Zr7Pd13 intermetallic [C2/m] by BEEF-vdW -> theoretical density 9.36 g/cm3, density of states at the Fermi energy 0.54 per eV per atom
lead scandium antimonate (Pb2ScSbO6) [Fm-3m] by DFT (r2SCAN) -> magnetization M 0.00 μB per atom
1100 °C-grown Ge with 10^19.95/cm³ Al doping by VASP (PBEsol) -> base-10 logarithm of the hole concentration per cm³ 19.95, acceptor depth 0.00692 eV, supersaturation expressed as a chemical potential difference -0.727 eV
BeGa2I4 (beryllium gallium iodide) [P21] by r2SCAN+rVV10, averaged at 300 K -> avg. mh* 1.34 m_e
NiGeTe [P21/c] by DFT (PBEsol) -> theoretical density 7.72 g/cm3, density of states at the Fermi energy 0.30 per eV per atom
YAg2 intermetallic [I4/mmm] by DFT (r2SCAN) -> volume per atom 21.2 Å3/atom
GaN: GaN with 3 F added and 1 Ga removed, in charge state +1, structure e52953 by DFT (r2SCAN) -> energy relative to the starting structure -0.54 eV
SmAlO3 [R-3c] by hybrid DFT (HSE06) (remark: 4f levels left out) -> calculated bandgap energy 6.24 eV
LiNi2Ga [Fm-3m] by DFT (r2SCAN) -> formation enthalpy -0.31 eV per atom
Ba2Rh5B4 [Fddd], (111) surface by DFT (r2SCAN) -> vacuum work function 2.58 eV
NdNiGe3 (neodymium nickel germanide) [I4mm] by DFT (r2SCAN) -> theoretical density 7.61 g/cm3, ΔE vs. competing phases 63 meV per atom, density of states at the Fermi energy 0.21 per eV per atom
Ga4Si (gallium silicide) [F-43m] by r2SCAN+rVV10 -> magnetization M 0.00 μB per atom
Pd/Co3/Re5 at +0.5% strain by spin-polarised PBEsol -> work function (WF) 5.04 eV, ideal work of separation of the cap layer 5.80 J m-2
hafnium disilicide (HfSi2) [Cmmm], (111)-oriented surface by DFT (r2SCAN) -> γ_surf 1.51 J m-2
CaRuSi [P4/nmm] by DFT (PBE) -> formation enthalpy -0.65 eV per atom
La2PdAu intermetallic [Amm2] by DFT (r2SCAN) -> theoretical density 9.02 g/cm3, ΔE vs. competing phases 8 meV per atom, cohesion energy 4.71 eV per atom, density of states at the Fermi energy 0.93 per eV per atom
WSe2, doped with 10^20.65 cm⁻³ Nb, grown at 1100 °C with anion share 0.6 by VASP (PBEsol with hybrid band edges) (remark: in holes, at the solubility limit) -> log10 of the maximum achievable doping in cm⁻³ 20.86
KVO3·H2O [Pna21] by DFT (r2SCAN) -> theoretical density 2.60 g/cm3, ΔE vs. competing phases 13 meV per atom, cohesion energy 4.66 eV per atom
L12 TiPt3 by DFT (PBE) -> formation enthalpy -0.86 eV per atom
TmAlO3 (thulium aluminum oxide) [P63/mmc] by DFT (r2SCAN) -> volume per atom 11.3 Å3/atom
LaThPbAs (lanthanum thorium lead arsenide) [P4/nmm], (001)-oriented surface by DFT (r2SCAN) -> adsorption energy of intact H2 (r²SCAN) -0.19 eV
HfNi2Si3 (hafnium nickel silicide) [I4/mmm] by DFT (r2SCAN) -> theoretical density 7.65 g/cm3, ΔE vs. competing phases -4 meV per atom, cohesion energy 5.61 eV per atom, density of states at the Fermi energy 0.30 per eV per atom
Tb6Ni2Pb intermetallic [Immm] by DFT (r2SCAN) -> volume per atom 25.9 Å3/atom
GaAs containing 10^18.5 Be atoms/cm³, grown at 850 °C and anion richness 0.5 (0 = anion-poor, 1 = anion-rich) by VASP (PBEsol) -> base-10 logarithm of the hole concentration per cm³ 18.50, acceptor depth 0.0202 eV, log10 of the solubility limit in cm⁻³ 20.73, supersaturation expressed as a chemical potential difference -1.01 eV
TiN: the TiN(001) surface with 2 Al added and 1 N removed, structure 03ae83 by our DFT code (PBEsol) -> energy relative to the starting structure 1.08 eV
LuUO4 [P4/mmm] by DFT (r2SCAN) -> formation enthalpy -3.73 eV per atom
silicon pyrophosphate (SiP2O7) [P63/m] by DFT (r2SCAN) -> theoretical density 2.89 g/cm3, ΔE vs. competing phases 6 meV per atom, cohesion energy 5.63 eV per atom [experiment: SiP2O7 (AIII, monoclinic, P21/c): density 3.046 g/cm³ (single crystal, X-ray density, X-ray diffraction)]
polycrystalline Cu containing 0.12% Zr (grain size 150 nm, Σ5(100) twist boundaries) by VASP (PBEsol) with Borisov's relation -> activation energy Q of the metal in the covered grain boundary 1.24 eV, grain-interior solute concentration 0.072 at%, energy of segregation -0.983 eV, log₁₀(τ/h) 5.92
SrPdZn intermetallic [P63/mmc] by DFT (r2SCAN) -> formation enthalpy -0.58 eV per atom
calcite-type zinc carbonate by r2SCAN+rVV10 -> magnetization M 0.00 μB per atom
Mg4Ga3B6 [R-3m], (0001) surface by DFT (r2SCAN) -> γ_surf 0.79 J m-2
CeZrRe4 intermetallic [P-3m1] by DFT (PBE) -> theoretical density 14.74 g/cm3, ΔE vs. competing phases 6 meV per atom, cohesion energy 7.20 eV per atom, density of states at the Fermi energy 1.06 per eV per atom